Relaxed structures from a DFT study of C substituting for Si at the coincidence interface of tetragonal MoSi2(110) with Ru(0001)

They can include metastable forms and reference structures, such as a clean host or a free molecule. Learned potentials proposed many of the starting structures, and made any amorphous part.

A periodic cell (CMo42Ru76Si83), relaxed in r2SCAN with the first 40 atoms held:
202
Lattice="11.2827 3.9183 0 2.2264 11.755 0 -0.1415 0.4858 22.0889" pbc="T T T"
Ru 4.517 6.763 18.339
Ru 7.718 11.385 18.328
Ru 2.118 11.882 18.348
Ru 8.414 4.146 18.404
Ru 5.794 4.339 18.433
Ru 3.049 4.601 18.406
Ru 10.044 6.391 18.44
Ru 10.327 11.201 18.42
Ru 9.198 13.716 18.431
Ru 4.152 2.087 18.53
Ru 1.459 2.294 18.458
Ru 1.868 7.049 18.457
Ru 11.603 8.72 18.48
Ru 8.821 8.961 18.473
Ru 7.291 6.722 18.571
Ru 6.128 9.218 18.63
Ru 3.401 9.275 18.559
Ru 4.854 11.588 18.589
Ru 11.992 13.379 18.613
Si 0.218 2.161 20.59
Si 4.746 4.825 20.564
Si 9.343 4.796 20.554
Si 2.537 6.048 20.6
Si 4.74 10 20.601
Si 9.266 10.03 20.606
Si 9.257 12.56 20.561
Mo 2.497 3.477 20.746
Mo 4.809 7.426 20.72
Si 2.464 8.647 20.668
Si 7.117 8.63 20.689
Mo 2.495 11.251 20.725
Mo 6.958 11.342 20.727
Mo 11.532 11.267 20.733
Si 4.717 12.712 20.682
Si 4.84 2.19 20.785
Mo 7.038 3.479 20.784
Si 7.064 5.976 20.786
Mo 9.29 7.379 20.767
Si 11.446 14.008 20.783
Si 11.501 8.676 20.881
Si 3.803 6.257 0.841
Si 6.027 10.166 0.847
Si 3.759 11.458 0.85
Si 8.268 11.467 0.846
Si 1.532 2.328 0.873
Si 6.073 2.338 0.901
Si 3.789 3.633 0.862
Si 8.316 3.629 0.869
Mo 1.543 4.945 0.882
Mo 6.042 4.945 0.888
Mo 10.573 4.932 0.889
Si 8.317 6.246 0.884
Si 1.516 7.544 0.867
Si 10.53 7.538 0.92
Si 6.042 7.554 0.869
Mo 3.785 8.85 0.868
Mo 8.286 8.87 0.872
Si 10.553 10.167 0.863
Mo 6.012 12.781 0.875
Mo 10.541 12.756 0.88
Si 12.816 14.078 0.877
Si 0.407 1.66 3.131
Mo 2.672 2.978 3.14
Mo 7.191 2.975 3.14
Si 4.933 4.291 3.143
Si 9.458 4.288 3.135
Si 2.662 5.588 3.149
Si 7.166 5.584 3.134
Mo 4.919 6.895 3.14
Mo 9.434 6.899 3.143
Si 2.674 8.206 3.131
Si 7.181 8.212 3.13
Si 11.711 8.211 3.14
Si 4.902 9.5 3.131
Si 9.414 9.505 3.137
Mo 2.652 10.811 3.137
Mo 7.164 10.815 3.138
Mo 11.684 10.812 3.14
Si 4.913 12.124 3.138
Si 9.428 12.122 3.135
Si 7.143 13.419 3.138
Si 11.665 13.413 3.127
Si 1.564 2.329 5.41
Si 6.078 2.33 5.407
Si 3.79 3.625 5.412
Si 8.313 3.622 5.393
Mo 1.542 4.933 5.393
Mo 6.064 4.929 5.391
Mo 10.579 4.933 5.394
Si 3.809 6.249 5.433
Si 8.322 6.244 5.403
Si 1.528 7.537 5.396
Si 6.037 7.544 5.402
Si 10.565 7.541 5.386
Mo 8.302 8.847 5.4
Mo 3.787 8.858 5.394
Si 6.05 10.162 5.419
Si 10.574 10.164 5.407
Si 3.777 11.455 5.4
Si 8.282 11.456 5.4
Mo 6.035 12.772 5.397
Mo 10.551 12.768 5.39
Si 12.827 14.08 5.397
Mo 7.2 2.984 7.649
Mo 4.9 6.879 7.623
Mo 9.474 6.873 7.641
Mo 11.693 10.802 7.647
Si 11.669 13.4 7.631
Si 0.445 1.663 7.678
Mo 2.679 2.977 7.673
Si 4.941 4.288 7.675
Si 9.479 4.263 7.663
Si 2.67 5.584 7.71
Si 7.155 5.602 7.651
Si 2.673 8.195 7.676
Si 7.169 8.201 7.688
Si 11.712 8.203 7.658
Si 4.941 9.463 7.718
Si 9.411 9.501 7.653
Mo 2.674 10.809 7.657
Mo 7.163 10.825 7.655
Si 4.929 12.119 7.681
Si 9.425 12.114 7.666
Si 7.155 13.426 7.66
Si 8.454 6.115 9.764
Si 10.517 10.24 9.845
Mo 10.56 12.75 9.842
Si 8.392 13.98 9.841
Si 12.775 14.025 9.822
Mo 1.524 4.898 9.905
Mo 10.643 4.892 9.881
Mo 6.13 4.952 9.88
Si 10.508 7.639 9.903
Mo 3.763 8.879 9.895
Mo 8.325 8.852 9.857
Si 3.844 11.389 9.936
Mo 6.049 12.823 9.902
Si 1.575 2.325 10.021
Si 3.874 3.683 9.968
Si 3.888 6.354 9.978
Si 6.078 10.112 10.019
Si 8.253 11.409 10.043
Si 8.361 3.645 10.053
Si 1.569 7.485 10.068
C 7.131 6.65 10.966
Ru 5.545 2.878 11.98
Ru 11.41 7.026 11.982
Ru 5.834 7.646 12
Ru 3.589 12.5 12.046
Ru 2.863 3.05 12.071
Ru 4.365 5.264 12.109
Ru 8.731 7.301 12.106
Ru 10.249 9.531 12.093
Ru 4.788 10.057 12.147
Ru 2.088 10.251 12.121
Ru 7.173 4.998 12.25
Ru 3.209 7.732 12.208
Ru 7.507 9.873 12.168
Ru 11.749 11.903 12.191
Ru 9.129 12.104 12.21
Ru 10.57 14.295 12.197
Ru 9.855 4.841 12.295
Ru 1.715 5.573 12.284
Ru 6.369 12.206 12.272
Ru 4.193 2.105 14.242
Ru 10.034 6.466 14.247
Ru 4.58 6.843 14.217
Ru 11.551 8.692 14.238
Ru 6.077 9.11 14.225
Ru 10.375 11.131 14.239
Ru 1.474 2.318 14.252
Ru 8.458 4.145 14.348
Ru 5.746 4.372 14.276
Ru 2.988 4.562 14.263
Ru 7.273 6.682 14.279
Ru 1.811 7.088 14.343
Ru 8.815 8.893 14.255
Ru 3.369 9.338 14.268
Ru 7.646 11.376 14.328
Ru 4.888 11.609 14.275
Ru 2.174 11.803 14.257
Ru 11.938 13.458 14.258
Ru 9.128 13.701 14.255
Ru 2.893 2.997 16.345
Ru 9.897 4.875 16.303
Ru 4.439 5.243 16.284
Ru 3.273 7.769 16.343
Ru 11.775 11.876 16.345
Ru 9.095 12.101 16.28
Ru 5.593 2.786 16.368
Ru 7.159 5.123 16.388
Ru 1.701 5.48 16.376
Ru 11.456 7.126 16.373
Ru 8.723 7.34 16.352
Ru 5.972 7.563 16.387
Ru 10.246 9.58 16.373
Ru 7.498 9.776 16.366
Ru 4.792 10.012 16.361
Ru 2.068 10.222 16.38
Ru 6.313 12.283 16.379
Ru 3.599 12.482 16.352
Ru 10.634 14.298 16.374

A slab (CMo42Ru76Si83), relaxed in r2SCAN with the first 40 atoms held:
202
Lattice="11.2827 3.9183 0 2.2264 11.755 0 0 0 32.8" pbc="T T F"
Ru 11.174 4.045 12.641
Ru 4.517 6.763 12.632
Ru 7.718 11.385 12.621
Ru 8.414 4.146 12.697
Ru 5.794 4.339 12.726
Ru 3.049 4.601 12.699
Ru 10.044 6.391 12.733
Ru 10.327 11.201 12.713
Ru 9.198 13.716 12.724
Ru 4.152 2.087 12.823
Ru 1.459 2.294 12.751
Ru 1.868 7.049 12.75
Ru 11.603 8.72 12.773
Ru 8.821 8.961 12.766
Ru 7.291 6.722 12.864
Ru 6.128 9.218 12.923
Ru 3.401 9.275 12.852
Ru 4.854 11.588 12.882
Ru 11.992 13.379 12.906
Si 9.343 4.796 14.847
Si 4.746 4.825 14.857
Si 2.537 6.048 14.893
Si 11.501 6.079 14.883
Si 4.74 10 14.894
Si 9.266 10.03 14.899
Si 9.257 12.56 14.854
Si 2.491 0.957 14.975
Mo 2.497 3.477 15.039
Mo 4.809 7.426 15.013
Si 2.464 8.647 14.961
Si 7.117 8.63 14.982
Mo 2.495 11.251 15.018
Mo 6.958 11.342 15.02
Mo 11.532 11.267 15.026
Si 4.84 2.19 15.078
Mo 7.038 3.479 15.077
Si 7.064 5.976 15.079
Mo 9.29 7.379 15.06
Si 11.446 14.008 15.076
Si 11.501 8.676 15.174
C 9.184 13.655 5.544
Ru 5.555 2.855 6.438
Ru 10.705 14.394 6.443
Ru 1.366 0.731 6.512
Ru 2.906 2.98 6.498
Ru 9.902 4.874 6.514
Ru 7.195 5.149 6.513
Ru 4.446 5.273 6.509
Ru 1.712 5.475 6.506
Ru 11.455 7.13 6.505
Ru 8.719 7.333 6.511
Ru 5.99 7.533 6.514
Ru 3.248 7.753 6.515
Ru 10.275 9.603 6.501
Ru 7.513 9.803 6.506
Ru 4.799 10.02 6.502
Ru 2.07 10.212 6.502
Ru 11.874 11.823 6.508
Ru 9.057 11.976 6.455
Ru 6.254 12.246 6.512
Ru 4.212 2.093 8.531
Ru 1.476 2.313 8.543
Ru 11.226 3.952 8.538
Ru 8.47 4.167 8.54
Ru 5.772 4.372 8.53
Ru 3.007 4.568 8.528
Ru 10.031 6.46 8.533
Ru 4.564 6.86 8.538
Ru 1.835 7.053 8.548
Ru 11.567 8.705 8.528
Ru 8.837 8.916 8.542
Ru 6.092 9.116 8.545
Ru 3.373 9.339 8.537
Ru 10.398 11.173 8.521
Ru 7.618 11.381 8.53
Ru 4.897 11.584 8.544
Ru 11.932 13.444 8.537
Ru 7.295 6.667 8.554
Ru 9.179 13.678 8.557
Ru 2.905 2.996 10.627
Ru 9.892 4.867 10.576
Ru 4.452 5.237 10.568
Ru 3.259 7.771 10.644
Ru 7.506 9.791 10.646
Ru 9.084 12.087 10.563
Ru 1.379 0.717 10.65
Ru 5.609 2.783 10.659
Ru 7.179 5.112 10.679
Ru 1.715 5.486 10.667
Ru 11.459 7.131 10.673
Ru 8.722 7.344 10.65
Ru 5.987 7.553 10.675
Ru 10.256 9.597 10.671
Ru 4.79 10.016 10.662
Ru 2.059 10.214 10.674
Ru 11.799 11.871 10.651
Ru 6.319 12.282 10.682
Ru 10.643 14.31 10.659
Si 3.642 4.12 17.244
Si 3.656 6.744 17.221
Si 5.896 8.041 17.248
Mo 3.637 9.338 17.248
Si 5.88 10.654 17.227
Si 10.405 10.655 17.245
Si 3.611 11.946 17.232
Si 12.65 11.95 17.246
Si 8.122 11.957 17.227
Mo 3.638 1.514 17.256
Si 1.383 2.815 17.255
Si 5.927 2.827 17.283
Si 8.168 4.117 17.251
Mo 1.397 5.432 17.264
Mo 5.895 5.433 17.27
Mo 10.424 5.419 17.271
Si 8.169 6.734 17.269
Si 10.383 8.026 17.301
Mo 8.139 9.359 17.253
Mo 10.394 13.244 17.261
Si 12.667 14.566 17.26
Si 4.765 2.156 19.519
Mo 2.519 3.468 19.521
Mo 7.037 3.467 19.524
Si 4.784 4.782 19.526
Si 9.302 4.778 19.522
Si 2.508 6.077 19.526
Si 7.017 6.074 19.518
Si 11.533 6.07 19.518
Mo 4.768 7.385 19.519
Mo 9.281 7.388 19.524
Si 2.517 8.696 19.506
Si 7.029 8.703 19.515
Si 11.552 8.699 19.525
Si 4.749 9.991 19.506
Si 9.261 9.994 19.521
Mo 2.498 11.3 19.517
Mo 7.01 11.308 19.513
Mo 11.531 11.301 19.518
Si 4.758 12.614 19.519
Si 9.275 12.613 19.519
Si 11.511 13.905 19.511
Mo 3.652 1.509 21.776
Si 1.399 2.82 21.783
Si 5.916 2.817 21.784
Si 3.642 4.118 21.787
Si 8.159 4.118 21.795
Mo 1.39 5.428 21.771
Mo 5.909 5.429 21.786
Mo 10.421 5.419 21.773
Si 3.65 6.74 21.779
Si 8.164 6.738 21.784
Si 5.891 8.037 21.787
Si 10.401 8.033 21.808
Mo 3.631 9.348 21.768
Mo 8.141 9.352 21.772
Si 5.893 10.654 21.778
Si 10.41 10.651 21.778
Si 3.616 11.954 21.781
Si 8.13 11.951 21.778
Si 12.654 11.952 21.775
Mo 10.396 13.26 21.772
Si 12.656 14.577 21.778
Mo 7.038 3.445 24.022
Mo 2.534 3.471 24.026
Mo 4.755 7.401 24.017
Mo 9.318 7.405 23.98
Si 2.514 8.706 24.048
Mo 2.487 11.311 24.017
Mo 7.007 11.303 24.022
Mo 11.535 11.3 24.014
Si 4.769 2.151 24.07
Si 4.813 4.794 24.074
Si 9.281 4.81 24.094
Si 2.512 6.075 24.055
Si 7.038 6.085 24.096
Si 11.521 6.075 24.07
Si 7.049 8.67 24.094
Si 11.562 8.699 24.061
Si 4.74 9.998 24.054
Si 9.255 9.977 24.067
Si 4.762 12.625 24.064
Si 9.279 12.604 24.054
Si 11.507 13.903 24.057
Mo 3.649 1.514 26.224
Mo 1.418 5.423 26.206
Mo 10.371 5.429 26.239
Mo 5.948 5.455 26.228
Mo 8.125 9.308 26.241
Mo 3.599 9.386 26.205
Mo 10.388 13.212 26.208
Si 1.409 2.843 26.279
Si 5.949 2.82 26.293
Si 8.141 4.046 26.328
Si 3.686 4.145 26.275
Si 3.678 6.782 26.294
Si 10.395 8.023 26.264
Si 5.826 8.065 26.319
Si 10.447 10.62 26.277
Si 5.882 10.665 26.278
Si 8.116 11.867 26.281
Si 12.636 11.934 26.271
Si 3.533 11.989 26.276
Si 12.636 14.576 26.273

A slab (CMo42Ru76Si83), relaxed in r2SCAN with the first 40 atoms held:
202
Lattice="11.2827 3.9183 0 2.2264 11.755 0 0 0 32.8" pbc="T T F"
Ru 11.174 4.045 12.641
Ru 4.517 6.763 12.632
Ru 7.718 11.385 12.621
Ru 8.414 4.146 12.697
Ru 5.794 4.339 12.726
Ru 3.049 4.601 12.699
Ru 10.044 6.391 12.733
Ru 10.327 11.201 12.713
Ru 9.198 13.716 12.724
Ru 4.152 2.087 12.823
Ru 1.459 2.294 12.751
Ru 1.868 7.049 12.75
Ru 11.603 8.72 12.773
Ru 8.821 8.961 12.766
Ru 7.291 6.722 12.864
Ru 6.128 9.218 12.923
Ru 3.401 9.275 12.852
Ru 4.854 11.588 12.882
Ru 11.992 13.379 12.906
Si 9.343 4.796 14.847
Si 4.746 4.825 14.857
Si 2.537 6.048 14.893
Si 11.501 6.079 14.883
Si 4.74 10 14.894
Si 9.266 10.03 14.899
Si 9.257 12.56 14.854
Si 2.491 0.957 14.975
Mo 2.497 3.477 15.039
Mo 4.809 7.426 15.013
Si 2.464 8.647 14.961
Si 7.117 8.63 14.982
Mo 2.495 11.251 15.018
Mo 6.958 11.342 15.02
Mo 11.532 11.267 15.026
Si 4.84 2.19 15.078
Mo 7.038 3.479 15.077
Si 7.064 5.976 15.079
Mo 9.29 7.379 15.06
Si 11.446 14.008 15.076
Si 11.501 8.676 15.174
Ru 1.372 0.729 6.511
Ru 5.635 2.796 6.507
Ru 2.915 2.999 6.505
Ru 9.909 4.867 6.519
Ru 7.189 5.071 6.51
Ru 4.447 5.258 6.515
Ru 1.715 5.476 6.505
Ru 11.454 7.127 6.506
Ru 8.716 7.33 6.509
Ru 5.991 7.542 6.511
Ru 3.256 7.749 6.511
Ru 10.263 9.6 6.507
Ru 7.521 9.809 6.509
Ru 4.792 10.016 6.5
Ru 2.057 10.22 6.51
Ru 11.8 11.878 6.505
Ru 9.079 12.08 6.518
Ru 6.333 12.277 6.51
Ru 10.61 14.334 6.508
Ru 4.211 2.101 8.541
Ru 1.479 2.312 8.54
Ru 11.229 3.955 8.535
Ru 8.477 4.163 8.547
Ru 5.771 4.367 8.541
Ru 3.005 4.572 8.527
Ru 10.03 6.458 8.531
Ru 7.293 6.657 8.547
Ru 4.568 6.859 8.534
Ru 1.827 7.06 8.541
Ru 11.568 8.707 8.527
Ru 8.835 8.914 8.539
Ru 6.091 9.121 8.54
Ru 3.371 9.335 8.532
Ru 10.39 11.171 8.528
Ru 7.628 11.384 8.539
Ru 4.909 11.586 8.538
Ru 11.926 13.449 8.547
Ru 9.183 13.671 8.54
Ru 1.383 0.717 10.646
Ru 2.902 2.999 10.631
Ru 9.895 4.87 10.58
Ru 4.45 5.242 10.569
Ru 8.72 7.341 10.645
Ru 3.259 7.77 10.639
Ru 7.504 9.788 10.649
Ru 11.8 11.869 10.638
Ru 9.089 12.091 10.574
Ru 5.611 2.781 10.663
Ru 7.18 5.116 10.667
Ru 1.713 5.49 10.664
Ru 11.46 7.13 10.671
Ru 5.987 7.553 10.669
Ru 10.257 9.593 10.675
Ru 4.789 10.015 10.657
Ru 2.063 10.216 10.676
Ru 6.318 12.281 10.669
Ru 10.644 14.311 10.664
Si 3.642 4.12 17.241
Si 8.168 4.117 17.249
Si 3.656 6.746 17.22
Si 5.895 8.042 17.247
Si 5.881 10.654 17.226
Si 10.406 10.655 17.244
Si 3.61 11.945 17.231
Si 8.122 11.956 17.225
Si 12.65 11.95 17.247
Mo 3.638 1.514 17.257
Si 1.383 2.815 17.253
Si 5.928 2.828 17.28
Mo 1.395 5.432 17.266
Mo 5.895 5.434 17.272
Mo 10.424 5.419 17.274
Si 8.169 6.734 17.267
Si 10.382 8.025 17.3
Mo 3.636 9.338 17.252
Mo 8.139 9.358 17.256
Mo 10.394 13.244 17.264
Si 12.668 14.567 17.26
Si 4.767 2.156 19.512
Mo 2.518 3.469 19.519
Mo 7.039 3.467 19.525
Si 4.782 4.784 19.521
Si 9.302 4.776 19.518
Si 2.507 6.078 19.527
Si 7.016 6.075 19.517
Si 11.534 6.068 19.514
Mo 4.766 7.388 19.523
Mo 9.281 7.387 19.53
Si 2.515 8.697 19.509
Si 7.029 8.702 19.512
Si 11.554 8.7 19.522
Si 4.747 9.991 19.506
Si 9.263 9.995 19.52
Mo 2.496 11.3 19.524
Mo 7.012 11.306 19.516
Mo 11.531 11.302 19.524
Si 4.757 12.613 19.515
Si 9.279 12.614 19.519
Si 11.513 13.905 19.515
Mo 3.656 1.51 21.767
Si 1.401 2.819 21.774
Si 5.918 2.821 21.776
Si 3.641 4.119 21.778
Si 8.158 4.117 21.788
Mo 1.385 5.425 21.778
Mo 5.9 5.434 21.78
Mo 10.419 5.425 21.783
Si 3.643 6.744 21.784
Si 8.162 6.735 21.791
Si 5.885 8.039 21.781
Si 10.405 8.032 21.789
Mo 3.628 9.349 21.779
Mo 8.15 9.34 21.781
Si 5.895 10.654 21.769
Si 10.411 10.652 21.783
Si 3.618 11.954 21.787
Si 8.136 11.952 21.773
Si 12.65 11.953 21.784
Mo 10.401 13.265 21.787
Si 12.657 14.571 21.794
Si 4.779 2.161 24.034
Mo 2.526 3.468 24.017
Mo 7.019 3.48 24.018
Mo 4.755 7.41 24.031
Mo 9.292 7.37 24.041
Si 4.751 9.999 24.045
Mo 2.508 11.313 24.035
Mo 7.017 11.302 24.008
Mo 11.528 11.278 24.018
Si 4.791 12.629 24.029
Si 4.789 4.803 24.058
Si 9.291 4.754 24.073
Si 2.498 6.077 24.066
Si 7.013 6.084 24.071
Si 11.543 6.072 24.05
Si 2.484 8.705 24.064
Si 7.035 8.699 24.075
Si 11.557 8.69 24.073
Si 9.263 9.975 24.064
Si 9.289 12.615 24.052
Si 11.494 13.896 24.115
Mo 3.725 1.533 26.208
Mo 10.481 5.275 26.191
Mo 1.403 5.412 26.218
Mo 5.89 5.476 26.218
Mo 8.157 9.336 26.225
Mo 3.523 9.478 26.183
Si 8.168 11.948 26.242
Mo 10.331 13.222 26.24
Si 1.441 2.862 26.297
Si 5.93 2.889 26.284
Si 3.655 4.136 26.267
Si 8.233 6.701 26.318
Si 3.634 6.822 26.306
Si 10.393 7.958 26.334
Si 5.801 8.073 26.326
Si 10.446 10.614 26.28
Si 5.963 10.654 26.291
C 2.253 11.166 26.294
Si 12.581 11.945 26.339
Si 3.855 12.091 26.318
Si 8.109 4.077 26.353

A slab (CMo42Ru76Si83), relaxed in r2SCAN with the first 40 atoms held:
202
Lattice="11.2827 3.9183 0 2.2264 11.755 0 0 0 32.8" pbc="T T F"
Ru 11.174 4.045 12.641
Ru 4.517 6.763 12.632
Ru 7.718 11.385 12.621
Ru 8.414 4.146 12.697
Ru 5.794 4.339 12.726
Ru 3.049 4.601 12.699
Ru 10.044 6.391 12.733
Ru 10.327 11.201 12.713
Ru 9.198 13.716 12.724
Ru 4.152 2.087 12.823
Ru 1.459 2.294 12.751
Ru 1.868 7.049 12.75
Ru 11.603 8.72 12.773
Ru 8.821 8.961 12.766
Ru 7.291 6.722 12.864
Ru 6.128 9.218 12.923
Ru 3.401 9.275 12.852
Ru 4.854 11.588 12.882
Ru 11.992 13.379 12.906
Si 9.343 4.796 14.847
Si 4.746 4.825 14.857
Si 2.537 6.048 14.893
Si 11.501 6.079 14.883
Si 4.74 10 14.894
Si 9.266 10.03 14.899
Si 9.257 12.56 14.854
Si 2.491 0.957 14.975
Mo 2.497 3.477 15.039
Mo 4.809 7.426 15.013
Si 2.464 8.647 14.961
Si 7.117 8.63 14.982
Mo 2.495 11.251 15.018
Mo 6.958 11.342 15.02
Mo 11.532 11.267 15.026
Si 4.84 2.19 15.078
Mo 7.038 3.479 15.077
Si 7.064 5.976 15.079
Mo 9.29 7.379 15.06
Si 11.446 14.008 15.076
Si 11.501 8.676 15.174
C 7.294 6.643 5.54
Ru 7.175 4.963 6.442
Ru 8.815 7.386 6.444
Ru 5.901 7.605 6.446
Ru 1.363 0.737 6.515
Ru 5.623 2.792 6.5
Ru 2.922 3.006 6.508
Ru 9.979 4.813 6.521
Ru 4.375 5.228 6.517
Ru 1.71 5.481 6.506
Ru 11.46 7.12 6.5
Ru 3.255 7.731 6.507
Ru 10.256 9.611 6.501
Ru 7.535 9.895 6.512
Ru 4.795 10.028 6.491
Ru 2.054 10.221 6.512
Ru 11.799 11.879 6.504
Ru 9.08 12.081 6.521
Ru 6.331 12.271 6.513
Ru 10.624 14.345 6.5
Ru 4.212 2.099 8.546
Ru 1.483 2.315 8.545
Ru 11.235 3.948 8.542
Ru 8.486 4.164 8.542
Ru 5.762 4.366 8.533
Ru 2.994 4.572 8.534
Ru 10.032 6.451 8.521
Ru 4.566 6.851 8.525
Ru 1.821 7.062 8.543
Ru 11.564 8.707 8.53
Ru 8.83 8.919 8.531
Ru 6.093 9.131 8.53
Ru 3.376 9.334 8.534
Ru 10.392 11.175 8.53
Ru 7.629 11.396 8.548
Ru 4.904 11.586 8.541
Ru 11.924 13.448 8.548
Ru 9.184 13.676 8.543
Ru 7.291 6.659 8.566
Ru 1.382 0.717 10.649
Ru 2.902 3 10.635
Ru 9.894 4.873 10.592
Ru 4.452 5.241 10.581
Ru 8.726 7.343 10.636
Ru 3.261 7.769 10.634
Ru 11.8 11.871 10.639
Ru 9.089 12.095 10.579
Ru 5.613 2.785 10.662
Ru 7.177 5.116 10.661
Ru 1.709 5.489 10.668
Ru 11.456 7.129 10.668
Ru 5.984 7.556 10.66
Ru 10.254 9.592 10.669
Ru 7.501 9.786 10.661
Ru 4.791 10.012 10.656
Ru 2.066 10.213 10.68
Ru 6.317 12.282 10.674
Ru 10.643 14.316 10.662
Si 3.642 4.12 17.244
Si 3.655 6.744 17.222
Si 5.895 8.041 17.248
Mo 3.636 9.338 17.248
Si 5.88 10.654 17.226
Si 10.404 10.654 17.245
Si 3.61 11.945 17.232
Si 12.649 11.95 17.246
Si 8.121 11.956 17.227
Mo 3.638 1.514 17.256
Si 1.382 2.815 17.255
Si 5.926 2.827 17.283
Si 8.168 4.116 17.251
Mo 1.396 5.432 17.264
Mo 5.894 5.433 17.269
Mo 10.424 5.419 17.271
Si 8.169 6.733 17.268
Si 10.383 8.026 17.301
Mo 8.138 9.358 17.253
Mo 10.393 13.243 17.261
Si 12.666 14.566 17.259
Si 4.764 2.155 19.519
Mo 2.517 3.468 19.521
Mo 7.036 3.466 19.524
Si 4.783 4.781 19.526
Si 9.301 4.777 19.522
Si 2.507 6.076 19.526
Si 7.016 6.073 19.517
Si 11.532 6.069 19.518
Mo 4.767 7.384 19.519
Mo 9.28 7.387 19.524
Si 2.516 8.696 19.506
Si 7.028 8.702 19.515
Si 11.551 8.698 19.525
Si 4.748 9.99 19.506
Si 9.26 9.993 19.521
Mo 2.497 11.299 19.517
Mo 7.009 11.307 19.513
Mo 11.53 11.3 19.519
Si 4.757 12.613 19.519
Si 9.274 12.612 19.519
Si 11.51 13.904 19.511
Mo 3.65 1.508 21.776
Si 1.397 2.818 21.783
Si 5.915 2.816 21.784
Si 3.64 4.117 21.787
Si 8.158 4.117 21.794
Mo 1.389 5.426 21.771
Mo 5.907 5.428 21.786
Mo 10.419 5.418 21.773
Si 3.649 6.739 21.779
Si 8.163 6.737 21.784
Si 5.889 8.036 21.787
Si 10.399 8.032 21.807
Mo 3.63 9.347 21.768
Mo 8.139 9.351 21.773
Si 5.891 10.653 21.777
Si 10.409 10.65 21.778
Si 8.128 11.95 21.778
Si 3.615 11.953 21.781
Si 12.653 11.951 21.775
Mo 10.395 13.259 21.772
Si 12.654 14.576 21.778
Mo 7.036 3.443 24.022
Mo 2.533 3.47 24.026
Mo 4.753 7.4 24.017
Mo 9.316 7.403 23.98
Si 2.512 8.704 24.048
Mo 2.486 11.31 24.017
Mo 7.006 11.301 24.022
Mo 11.533 11.298 24.014
Si 4.767 2.15 24.07
Si 4.811 4.793 24.074
Si 9.28 4.809 24.094
Si 2.51 6.074 24.055
Si 7.036 6.083 24.096
Si 11.519 6.074 24.07
Si 7.047 8.669 24.094
Si 11.561 8.698 24.061
Si 4.738 9.996 24.054
Si 9.253 9.976 24.067
Si 4.76 12.624 24.064
Si 9.277 12.602 24.054
Si 11.506 13.902 24.057
Mo 3.647 1.512 26.224
Mo 1.416 5.422 26.206
Mo 10.369 5.428 26.239
Mo 5.945 5.453 26.229
Mo 8.123 9.306 26.24
Mo 3.598 9.384 26.205
Mo 10.386 13.21 26.208
Si 1.408 2.842 26.279
Si 5.947 2.818 26.293
Si 8.139 4.044 26.328
Si 3.684 4.144 26.275
Si 3.676 6.78 26.294
Si 10.393 8.022 26.264
Si 5.824 8.063 26.319
Si 10.446 10.619 26.277
Si 5.88 10.663 26.278
Si 8.114 11.865 26.281
Si 12.634 11.933 26.271
Si 3.532 11.987 26.276
Si 12.635 14.575 26.273
